First-principles data

Within r2SCAN+rVV10, a (0001)-oriented surface of WMo2 [P-3m1, No. 164] (8.2 Å film) is found to have a WF of 4.23 eV. Within HSE06, a (0001) film of Bi (about 8 Å thick, with Sb for the outermost Bi) is found to have a WF of 5.00 eV. The (110) surface of MnCrGa2 [Fm-3m] (8.2 Å film) was studied in LDA, where its WF equals 4.98 eV. A neutral Ir vacancy in a sheet of IrO2 (36-atom cell) was studied in LDA, where its WF equals 6.84 eV. A (11-20)-oriented surface of CoAgAl4 [R-3m, No. 166] (8.3 Å film) was studied in r2SCAN, where its WF equals 4.47 eV. Within PBE, the (11-20) surface of TaNbC2 [P-6m2] (7.5 Å film) is found to have a WF of 3.88 eV. Within r2SCAN, a (11-20)-oriented surface of MnNiSeTe [P3m1, No. 156] (7.8 Å film) (remark: doubtful) is found to have a WF of 5.09 eV. Within r2SCAN, a nanosheet of SnCuO2 [P4mm, No. 99] (2 layers) (remark: doubtful) is found to have a WF of 5.35 eV. Within PBE, a (001)-oriented surface of Ta2HfSi6 [C222, No. 21] (19.9 Å film) is found to have a WF of 4.26 eV. The (101) surface of φ-AgIn2 [I4/mcm] (6.7 Å film) was studied in WC, where its WF equals 3.91 eV. A (010)-oriented surface of NaHfGa8 [C2/m, No. 12] (9.0 Å film) was studied in PBEsol, where its WF equals 3.91 eV. A (0001)-oriented film of Mg3Sn (about 10 Å thick, with Zn for the outermost Mg) was studied in PBEsol, where its WF equals 4.31 eV.